Relaxed structures from a DFT study of randomly placed Mo atoms on Ti sites in TiSi2 (Fddd); 11.9 per 100 lattice sites, or 36% of the Ti sites

They can include metastable forms, forms that only their symmetry keeps from distorting, and reference structures, such as a clean host or a free molecule. Many lattices were held, and may come from another functional. Learned potentials proposed many of the starting structures, and made any amorphous part.

A periodic cell (25 Mo, 140 Si and 45 Ti atoms), relaxed in PBEsol with the lattice free:
210
Lattice="-4.6864 -12.2278 4.2759 4.6781 4.0605 12.7742 -11.7159 8.1455 4.2578" pbc="T T T"
Si -1.186 -3.328 2.143
Si -1.171 -0.754 2.141
Si -3.508 0.702 2.134
Ti -3.516 -2.032 2.157
Mo 0.044 -0.002 4.244
Si -2.341 1.342 4.249
Si -9.351 2.783 4.25
Ti -7.024 4.081 4.233
Si -4.683 -10.898 4.256
Mo -4.677 -8.179 4.263
Si -2.347 -6.863 4.279
Si -4.68 -5.364 4.265
Mo -7.015 -4.119 4.266
Ti -2.353 -4.067 4.272
Si -4.677 -2.794 4.276
Si -7.028 -1.288 4.276
Si -2.351 -1.339 4.284
Ti -4.683 0.01 4.275
Si -7.033 1.237 4.267
Si -4.691 2.782 4.271
Si -9.358 5.398 4.259
Mo -5.865 6.089 6.346
Ti -5.85 -10.208 6.385
Si -8.192 -8.924 6.382
Si -3.535 -8.892 6.401
Si -10.534 -7.413 6.383
Si -5.873 -7.371 6.386
Ti -8.193 -6.103 6.392
Mo -3.564 -6.114 6.425
Si -10.527 -4.82 6.385
Si -5.874 -4.822 6.414
Si -1.176 -4.786 6.385
Si -3.516 -3.381 6.406
Si -8.216 -3.337 6.387
Ti -1.167 -2.055 6.4
Ti -10.544 -2.037 6.389
Mo -5.86 -2.032 6.411
Si -12.88 -0.772 6.398
Si -8.2 -0.712 6.405
Si -3.503 -0.714 6.407
Si -10.556 0.709 6.39
Si -5.847 0.7 6.406
Si -1.179 0.74 6.381
Ti -12.904 2.035 6.409
Ti -3.507 2.006 6.382
Mo 1.176 2.024 6.372
Mo -8.196 2.057 6.387
Si -10.553 3.319 6.407
Si -5.863 3.346 6.372
Si -1.187 3.305 6.4
Si -8.201 4.784 6.384
Si -3.514 4.819 6.383
Ti -10.525 6.092 6.411
Si -8.209 7.393 6.392
Si -4.679 -9.442 8.525
Mo -7.024 -8.173 8.519
Ti -2.372 -8.144 8.544
Si -9.369 -6.868 8.503
Si -7.042 -5.366 8.534
Si -2.342 -5.374 8.526
Si -11.714 -5.347 8.515
Mo -14.037 -4.097 8.528
Ti -9.38 -4.081 8.523
Ti -4.697 -4.073 8.54
Si -11.703 -2.797 8.524
Si -7.04 -2.787 8.535
Si -2.346 -2.745 8.527
Si -14.055 -1.304 8.515
Si -9.375 -1.32 8.527
Si -4.679 -1.303 8.54
Si 0.003 -1.289 8.53
Ti -11.731 0.022 8.525
Ti -7.038 -0.004 8.542
Ti -2.325 -0.002 8.517
Si -9.39 1.291 8.519
Si -4.693 1.32 8.527
Si 0.006 1.277 8.526
Si -11.728 2.747 8.519
Si -2.348 2.728 8.516
Si -7.038 2.78 8.53
Si 2.344 2.772 8.522
Ti -9.365 4.092 8.501
Mo -4.7 4.068 8.509
Mo -0.022 4.059 8.539
Si -7.034 5.349 8.504
Si -11.716 5.412 8.525
Si -2.355 5.371 8.539
Si -9.366 6.845 8.518
Si -4.692 -6.9 8.563
Si -1.168 -3.378 10.641
Si -15.232 -3.311 10.636
Mo 1.199 -2.029 10.641
Si -10.559 -0.746 10.64
Ti -10.563 2.039 10.637
Ti -1.175 2.044 10.649
Si -3.515 3.322 10.642
Si -8.216 3.354 10.638
Si -10.556 4.787 10.643
Mo -8.197 6.104 10.642
Ti -3.532 6.118 10.645
Si -3.525 -7.438 10.685
Mo -5.894 -6.11 10.669
Ti -1.185 -6.14 10.654
Si -8.223 -4.796 10.655
Si -3.516 -4.794 10.662
Si -5.87 -3.388 10.667
Si -10.556 -3.343 10.662
Ti -8.235 -2.06 10.662
Ti -3.513 -2.056 10.656
Mo -12.925 -2.009 10.67
Si -5.875 -0.713 10.662
Si -1.181 -0.742 10.663
Si -12.895 0.69 10.666
Si -8.216 0.726 10.664
Si -3.519 0.704 10.657
Si 1.166 0.745 10.666
Ti -5.876 2.017 10.653
Si 1.166 3.309 10.66
Si -5.868 4.819 10.66
Si -1.199 4.83 10.66
Si -10.537 7.418 10.667
Si -5.847 7.375 10.651
Si -8.195 8.871 10.665
Si -2.343 -6.835 12.796
Si -9.388 -5.401 12.784
Si -4.682 -5.394 12.785
Si 0.001 -5.409 12.773
Mo -11.738 -4.055 12.805
Ti -7.06 -4.087 12.785
Ti -2.333 -4.089 12.777
Si -14.054 -2.807 12.797
Si -9.396 -2.751 12.797
Si -4.697 -2.777 12.782
Si -0.006 -2.801 12.766
Si -11.733 -1.327 12.8
Si -7.034 -1.344 12.776
Si -2.343 -1.345 12.784
Mo -9.409 -0.022 12.788
Ti -4.696 -0.019 12.783
Mo -0.001 -0.01 12.796
Si -11.739 1.323 12.776
Si -7.034 1.305 12.786
Si -2.361 1.307 12.779
Si 2.327 1.315 12.794
Si -9.387 2.747 12.768
Si -4.698 2.746 12.772
Si -0.015 2.747 12.79
Ti -7.046 4.038 12.783
Ti -11.716 4.064 12.76
Ti -2.353 4.054 12.778
Ti 2.344 4.079 12.789
Si -9.366 5.318 12.771
Si -4.684 5.343 12.78
Si -0.003 5.35 12.782
Si -2.36 6.821 12.782
Si -7.04 6.88 12.785
Ti -9.367 8.144 12.803
Ti -4.696 8.138 12.78
Si -7.034 9.433 12.793
Si -1.184 -7.473 14.911
Ti -3.527 -6.129 14.926
Si -5.873 -4.84 14.911
Si -1.18 -4.837 14.906
Si -8.215 -3.363 14.921
Si -3.498 -3.352 14.902
Si 1.171 -3.306 14.904
Ti -1.163 -2.07 14.908
Ti -10.55 -2.04 14.945
Ti -5.863 -2.049 14.9
Si -8.211 -0.783 14.908
Si 1.169 -0.779 14.917
Si -12.887 -0.719 14.927
Si -3.525 -0.749 14.907
Si -10.559 0.744 14.915
Si -5.854 0.717 14.904
Si -1.177 0.766 14.913
Ti -8.209 2.044 14.897
Ti -3.519 2.02 14.916
Si -10.556 3.313 14.902
Si -5.866 3.341 14.907
Si -1.181 3.326 14.918
Si -8.201 4.8 14.9
Si -3.523 4.754 14.908
Mo -5.876 6.071 14.919
Mo -1.174 6.101 14.93
Si -8.204 7.405 14.915
Si -3.524 7.413 14.896
Si -5.855 8.876 14.916
Ti -8.216 10.166 14.915
Si -2.348 -5.428 17.042
Mo -4.676 -4.076 17.033
Si -7.038 -2.767 17.032
Si -2.35 -2.77 17.036
Si -4.694 -1.349 17.032
Ti -11.716 -0.023 17.049
Mo -7.03 -0.017 17.029
Si -9.367 1.306 17.026
Si -4.684 1.309 17.037
Si -7.019 2.727 17.038
Mo -9.359 4.044 17.034
Ti -4.68 4.033 17.045
Si -7.027 10.867 17.044
Si -9.368 -1.343 17.065
Si -7.033 5.365 17.055
Si -9.377 6.817 17.051
Mo -7.032 8.124 17.058
Ti -8.193 -2.103 19.185
Si -10.552 -0.783 19.18
Si -8.202 0.762 19.162
Ti -10.539 1.991 19.151

A periodic cell (25 Mo, 140 Si and 45 Ti atoms), relaxed in PBEsol with the lattice free:
210
Lattice="-11.7172 -4.075 0.0023 2.3418 -12.2255 8.5233 -2.3455 8.1484 12.7832" pbc="T T T"
Ti -10.53 -6.143 2.123
Si -8.185 -4.79 2.148
Si -10.541 -3.372 2.132
Si -5.849 -3.338 2.117
Si -1.16 -3.332 2.135
Ti -8.181 -2.059 2.124
Ti -3.507 -2.021 2.12
Si -5.846 -0.735 2.13
Si -1.163 -0.722 2.137
Ti -9.353 -8.167 4.248
Si -7.025 -6.898 4.246
Si 0.004 -5.395 4.25
Si -2.348 -6.859 4.29
Si -9.365 -5.372 4.262
Si -4.676 -5.352 4.278
Ti -11.699 -4.078 4.281
Ti -7 -4.074 4.266
Mo -2.361 -4.059 4.255
Si -9.366 -2.768 4.259
Si -4.685 -2.755 4.259
Si 0.016 -2.744 4.26
Si -11.718 -1.321 4.258
Si -7.035 -1.304 4.253
Si -2.331 -1.327 4.269
Ti -4.69 0.001 4.268
Si -2.349 1.326 4.261
Si -8.199 -11.532 6.388
Ti -10.559 -10.191 6.387
Mo -5.852 -10.194 6.386
Ti -1.197 -10.189 6.411
Si -8.21 -8.857 6.396
Si -3.514 -8.878 6.398
Si 1.158 -8.854 6.416
Si -10.546 -7.442 6.383
Si -5.845 -7.427 6.407
Si -1.18 -7.437 6.42
Mo -8.159 -6.127 6.387
Mo -3.534 -6.128 6.412
Si -10.543 -4.809 6.401
Si -5.851 -4.804 6.382
Si -1.181 -4.814 6.384
Si -8.194 -3.343 6.382
Si -3.505 -3.291 6.397
Ti -10.548 -2.042 6.388
Ti -5.851 -2.043 6.395
Ti -1.167 -2.041 6.411
Si -3.511 -0.761 6.396
Si -8.208 -0.705 6.376
Si -10.559 0.733 6.38
Si -5.858 0.691 6.395
Si -1.162 0.751 6.396
Ti -3.506 2.052 6.398
Si -1.179 3.322 6.388
Si -9.382 -15.013 8.527
Si -2.336 -13.567 8.52
Si -7.027 -13.535 8.538
Mo -4.691 -12.256 8.512
Ti -9.365 -12.21 8.52
Ti -0.002 -12.224 8.53
Si -7.038 -10.938 8.513
Si -9.384 -9.457 8.52
Si -0.006 -9.477 8.539
Si -4.695 -9.429 8.524
Ti -7.037 -8.158 8.532
Ti -2.381 -8.149 8.533
Si -9.374 -6.894 8.519
Si -4.709 -6.885 8.537
Si -0.012 -6.813 8.531
Si -11.71 -5.387 8.526
Si -7.029 -5.368 8.52
Si -2.352 -5.373 8.517
Mo -9.359 -4.051 8.538
Mo -4.707 -4.068 8.509
Ti -0.013 -4.054 8.509
Si -7.026 -2.753 8.512
Si -2.35 -2.766 8.525
Si -11.72 -2.733 8.523
Si -9.366 -1.315 8.51
Si -4.688 -1.314 8.522
Mo -11.715 0.009 8.531
Ti -7.027 -0.035 8.53
Mo -2.333 0.009 8.541
Si -9.385 1.321 8.534
Si -4.691 1.299 8.506
Si -2.347 2.743 8.524
Si -7.032 2.818 8.511
Ti -4.682 4.062 8.489
Si -2.347 -10.881 8.552
Si -8.202 -12.943 10.649
Ti -8.199 -10.189 10.634
Si -8.208 -7.42 10.645
Si -3.534 -4.8 10.646
Si -5.873 -3.331 10.642
Ti -8.2 -2.022 10.623
Si -8.203 0.757 10.633
Mo -5.858 2.003 10.64
Si -3.507 3.363 10.638
Si -5.856 4.818 10.622
Mo -3.517 6.101 10.629
Si -5.873 -11.486 10.651
Si -1.182 -11.512 10.665
Ti -3.543 -10.175 10.667
Ti 1.17 -10.187 10.652
Si -10.557 -8.898 10.652
Si -5.869 -8.879 10.654
Si -1.183 -8.855 10.656
Si -3.521 -7.439 10.66
Si 1.16 -7.425 10.65
Mo -10.545 -6.093 10.659
Mo -5.909 -6.134 10.655
Ti -1.19 -6.095 10.652
Si -8.214 -4.829 10.66
Si -1.177 -3.372 10.655
Si -10.564 -3.317 10.651
Mo -3.533 -2.033 10.683
Si -10.544 -0.782 10.653
Si -5.858 -0.706 10.653
Si -1.168 -0.717 10.675
Si -12.874 0.735 10.661
Si -3.519 0.72 10.676
Ti -1.167 2.048 10.669
Ti -10.531 2.067 10.668
Si -8.209 3.318 10.657
Ti -7.046 -12.225 12.785
Si -9.371 -10.927 12.773
Si -4.686 -10.943 12.792
Si -7.045 -9.451 12.774
Si -2.347 -9.485 12.779
Ti -0.001 -8.156 12.781
Mo -9.361 -8.139 12.785
Ti -4.711 -8.148 12.786
Si -7.041 -6.852 12.8
Si -2.352 -6.826 12.775
Si -9.386 -5.382 12.81
Si -4.686 -5.36 12.775
Si -0.013 -5.383 12.783
Ti -11.724 -4.068 12.794
Mo -7.038 -4.058 12.774
Ti -2.359 -4.085 12.778
Si -4.689 -2.8 12.798
Si -0.031 -2.77 12.783
Si -9.379 -2.749 12.774
Si -11.721 -1.333 12.798
Si -7.029 -1.323 12.776
Si -2.337 -1.288 12.803
Mo -9.344 -0.003 12.75
Ti -4.699 -0.023 12.809
Si -11.718 1.33 12.772
Si -7.017 1.285 12.786
Si -2.336 1.267 12.803
Si -9.355 2.744 12.804
Si -4.679 2.815 12.762
Ti -11.698 4.049 12.791
Mo -6.993 4.096 12.77
Ti -2.351 4.053 12.771
Si -9.376 5.414 12.775
Si -4.672 5.366 12.783
Si -2.334 6.868 12.783
Mo -10.547 -10.172 14.92
Mo -5.894 -10.189 14.919
Si -8.203 -8.873 14.933
Si -3.521 -8.867 14.895
Si -10.548 -7.399 14.918
Si -5.871 -7.408 14.922
Si -1.18 -7.448 14.892
Ti -8.203 -6.092 14.939
Ti -3.533 -6.126 14.898
Si -5.859 -4.854 14.915
Si -10.556 -4.804 14.928
Si -1.181 -4.779 14.912
Si -8.204 -3.311 14.909
Si -3.516 -3.336 14.919
Ti -10.532 -2.056 14.921
Ti -1.174 -2.059 14.931
Ti -5.867 -2.006 14.896
Si -8.207 -0.777 14.909
Si -12.89 -0.712 14.909
Si -3.521 -0.728 14.933
Si -10.539 0.715 14.898
Si -5.869 0.742 14.916
Si -1.172 0.685 14.942
Mo -3.565 2.021 14.904
Mo -8.167 2.068 14.939
Si -5.857 3.323 14.917
Si -0.01 -6.884 17.02
Si -4.68 -6.844 17.041
Si -2.352 -5.385 17.019
Ti -9.37 -4.084 17.031
Ti -0.005 -4.074 17.042
Si -11.717 -2.762 17.049
Si -7.033 -2.766 17.028
Si -9.386 -1.299 17.04
Mo -7.033 -0.015 17.034
Si -9.378 -9.437 17.052
Ti -7.032 -8.133 17.064
Si -9.377 -6.863 17.051
Si -11.736 -5.368 17.061
Si -7.039 -5.392 17.055
Mo -4.708 -4.071 17.066
Si -2.338 -2.757 17.071
Si -4.692 -1.337 17.059
Ti -2.367 -0.012 17.08
Si -10.541 -8.856 19.181
Si -8.193 -7.43 19.187
Mo -10.533 -6.106 19.185
Ti -5.852 -6.121 19.168
Si -8.202 -4.795 19.165
Si -3.521 -4.814 19.183
Si -1.188 -3.377 19.183
Si -5.857 -3.298 19.195

A periodic cell (25 Mo, 140 Si and 45 Ti atoms), relaxed in PBEsol with the lattice free:
210
Lattice="-11.7121 -0.0032 -4.2625 -2.3423 -12.2213 8.5158 -2.3398 8.1559 12.7862" pbc="T T T"
Mo -10.509 -2.046 -2.127
Si -8.188 -0.766 -2.15
Si -10.544 0.753 -2.132
Si -11.715 -5.349 0.001
Ti -9.35 -4.079 -0.004
Si -11.708 -2.797 0
Si -7.016 -2.737 -0.011
Si -9.365 -1.286 0.009
Si -4.672 -1.326 0.002
Ti -11.698 0.001 0.011
Mo -7.027 -0.003 -0.024
Ti -2.333 0.005 0.024
Si -9.36 1.29 -0.023
Si -12.886 -7.442 2.117
Mo -10.526 -6.14 2.101
Si -12.894 -4.803 2.142
Si -8.18 -4.793 2.128
Si -10.531 -3.342 2.131
Si -5.847 -3.327 2.129
Ti -8.194 -2.068 2.121
Ti -12.867 -2.023 2.122
Ti -3.511 -2.014 2.128
Si -5.851 -0.754 2.12
Si -10.536 -0.723 2.137
Si -1.171 -0.702 2.149
Si -12.881 0.708 2.136
Si -8.196 0.712 2.13
Si -3.517 0.729 2.146
Mo -10.529 2.029 2.106
Si -12.883 3.364 2.124
Mo -5.855 2.046 2.153
Si -11.711 -9.453 4.247
Si -11.713 -6.853 4.243
Si -9.369 -5.345 4.238
Ti -7.035 -4.083 4.247
Si -7.02 -1.316 4.249
Si -9.362 2.78 4.245
Ti -11.718 4.105 4.247
Ti -9.366 -8.189 4.253
Si -7.013 -6.877 4.271
Si -4.683 -5.401 4.267
Mo -11.688 -4.066 4.273
Ti -2.323 -4.069 4.262
Si -9.362 -2.757 4.267
Si -4.679 -2.761 4.251
Si -11.705 -1.32 4.266
Si -2.341 -1.327 4.267
Ti -9.356 0.001 4.261
Ti -4.688 -0.016 4.258
Si -11.722 1.314 4.254
Si -7.032 1.268 4.254
Si -2.331 1.31 4.274
Si -4.683 2.82 4.272
Ti -7.031 4.043 4.268
Si -8.196 -11.462 6.384
Ti -10.522 -10.153 6.389
Mo -5.839 -10.217 6.382
Si -12.887 -8.871 6.376
Si -8.203 -8.874 6.394
Si -3.517 -8.856 6.382
Si -10.54 -7.417 6.366
Si -5.849 -7.411 6.405
Ti -12.864 -6.117 6.394
Mo -8.224 -6.095 6.364
Ti -3.516 -6.123 6.411
Si -10.548 -4.849 6.396
Si -5.86 -4.775 6.374
Si -3.508 -3.376 6.387
Si -12.902 -3.33 6.379
Si -8.2 -3.331 6.394
Ti -10.531 -2.016 6.403
Ti -5.868 -2.049 6.383
Si -8.199 -0.756 6.391
Si -12.87 -0.703 6.395
Si -3.514 -0.707 6.39
Si -10.52 0.738 6.382
Si -5.852 0.724 6.375
Ti -12.88 2.048 6.405
Ti -8.192 2.042 6.367
Mo -3.524 2.036 6.408
Si -10.547 3.32 6.378
Si -5.867 3.363 6.393
Si -12.874 4.792 6.397
Si -8.218 4.816 6.371
Si -7.009 -10.911 8.542
Si -2.353 -10.927 8.516
Si -14.078 -9.44 8.509
Si -9.367 -9.446 8.521
Si -4.678 -9.442 8.519
Ti -11.689 -8.155 8.496
Mo -7.046 -8.125 8.531
Ti -2.346 -8.138 8.508
Si -9.38 -6.859 8.504
Si -14.053 -6.829 8.508
Si -4.692 -6.805 8.541
Si -11.723 -5.364 8.522
Si -7.041 -5.388 8.503
Si -2.337 -5.402 8.532
Ti -14.053 -4.081 8.525
Ti -4.709 -4.069 8.517
Mo -9.399 -4.038 8.514
Si -11.71 -2.776 8.515
Si -7.034 -2.753 8.524
Si -2.347 -2.742 8.504
Si -14.063 -1.301 8.504
Si -9.361 -1.308 8.529
Si -4.677 -1.325 8.506
Ti -11.691 0.009 8.526
Mo -7.021 0.031 8.515
Ti -2.343 -0.001 8.523
Si -14.04 1.32 8.523
Si -9.362 1.327 8.51
Si -4.685 1.295 8.532
Si -11.709 2.758 8.525
Si -7.019 2.751 8.512
Si -2.323 2.792 8.524
Ti -14.05 4.051 8.528
Mo -9.363 4.094 8.527
Ti -4.696 4.06 8.542
Si -11.716 5.386 8.508
Si -7.025 5.37 8.531
Si -2.357 5.387 8.528
Si -9.375 6.808 8.508
Si -14.056 6.894 8.543
Ti -3.517 -10.188 10.638
Si -10.535 -8.851 10.64
Si -12.885 -7.441 10.622
Mo -10.522 -6.131 10.645
Si -8.207 -4.814 10.639
Si -3.504 -4.779 10.639
Si -5.855 -3.353 10.648
Ti -3.521 -2.036 10.635
Si -5.853 -0.759 10.627
Si -12.881 0.7 10.641
Ti -5.863 2.067 10.643
Si -8.188 3.288 10.648
Ti -8.191 6.156 10.635
Si -5.85 -8.885 10.653
Si -8.202 -7.398 10.658
Si -3.517 -7.43 10.655
Ti -5.891 -6.079 10.654
Si -12.882 -4.781 10.652
Si -10.54 -3.354 10.667
Mo -12.888 -2.029 10.654
Mo -8.19 -2.049 10.684
Si -10.524 -0.719 10.652
Si -3.499 0.739 10.651
Si -8.182 0.788 10.653
Ti -10.512 2.05 10.654
Si -12.859 3.391 10.659
Si -3.518 3.377 10.662
Si -10.515 4.824 10.656
Si -5.86 4.813 10.652
Mo -3.51 6.105 10.679
Si -5.856 7.454 10.672
Ti -4.703 -8.135 12.784
Si -11.717 -6.86 12.768
Si -7.033 -6.869 12.786
Si -14.053 -5.392 12.765
Si -4.686 -5.399 12.775
Si -9.374 -5.332 12.78
Ti -11.719 -4.068 12.801
Ti -7.048 -4.076 12.764
Si -14.062 -2.795 12.788
Si -9.39 -2.802 12.784
Si -4.679 -2.771 12.773
Si -11.711 -1.306 12.797
Si -7.029 -1.265 12.779
Ti -14.062 0.018 12.758
Mo -9.362 0.005 12.792
Mo -4.708 -0.001 12.768
Si -11.707 1.3 12.765
Si -7.023 1.33 12.78
Si -9.364 2.742 12.789
Si -4.676 2.757 12.787
Mo -7.016 4.086 12.769
Si -4.676 5.385 12.807
Si -5.854 -7.421 14.922
Ti -12.893 -6.087 14.882
Mo -8.194 -6.111 14.927
Ti -3.516 -6.11 14.907
Si -15.218 -4.829 14.89
Si -10.553 -4.8 14.913
Si -5.856 -4.815 14.894
Si -8.205 -3.357 14.914
Si -12.878 -3.327 14.925
Si -3.517 -3.333 14.895
Ti -10.545 -2.053 14.931
Mo -15.227 -2.006 14.903
Mo -5.879 -2.042 14.893
Si -12.886 -0.702 14.905
Si -8.193 -0.745 14.935
Si -3.531 -0.719 14.913
Si -10.537 0.74 14.931
Si -5.875 0.77 14.909
Ti -8.188 2.037 14.925
Ti -3.502 2.048 14.912
Si -5.845 3.328 14.923
Si -3.512 4.784 14.917
Mo -14.068 -4.082 17.036
Mo -4.699 -4.073 17.025
Si -7.031 -2.801 17.035
Si -4.693 -1.275 17.037
Si -4.685 1.329 17.041
Si -7.033 -5.339 17.056
Ti -9.359 -4.084 17.052
Si -11.713 -2.732 17.057
Si -9.377 -1.277 17.058
Ti -7.028 0.014 17.054
Si -5.841 -3.336 19.189
